Formula  Method  E − E<sub>start</sub> [eV]
Si: the Si(001) surface with 1 B, 1 P and 1 H added, and 1 Si removed, structure f026c5  Ours   (PBEsol)  -1.13